Calculated properties

1. Rh5NiMg2B2 (P4/mbm, tetragonal), Cr at infinite dilution: r2SCAN (remark: it replaces Ni) solution energy referenced to the solute chemical potential at saturation -0.14 eV, relaxation volume ΔV_rel 3.6 Å³ per solute atom, magnetic moment of the solute atom -2.7 μ_B
2. V3S (P4_2/nbc, tetragonal), Sb at infinite dilution: r2SCAN (remark: it replaces S) solution energy referenced to the solute chemical potential at saturation 1.82 eV, relaxation volume ΔV_rel 13.4 Å³ per solute atom
3. Ru2SrP2 (I4/mmm, tetragonal), Ga at infinite dilution: r2SCAN (remark: it replaces P) solution energy referenced to the solute chemical potential at saturation -0.17 eV, relaxation volume ΔV_rel 2.7 Å³ per solute atom
4. GaPtTh (P-62m, hexagonal), Ta at infinite dilution: r2SCAN (remark: it replaces Th) solution energy referenced to the solute chemical potential at saturation 1.38 eV, relaxation volume ΔV_rel -14.0 Å³ per solute atom